The band of the Si-O stretch of O bonded to Mo and Si (mixed with the Mo-O stretch of O bonded to Mo and Si; one mode per cell) at the reacting site before the step O-MoCl3(OH)* + H2O → O-MoCl2(OH)2* + HCl (earlier: MoCl5 binds at O-H and loses Cl as HCl, then H2O replaces the grafted group's Cl with OH, releasing HCl) on α-cristobalite SiO2(101) with 4.9 single silanols per nm² (1.6 nm² cell) was studied in DFT (PBEsol) (remark: not checked against measurements), where its infrared intensity I⊥ (per cell, field perpendicular to the surface plane) equals 380 km/mol.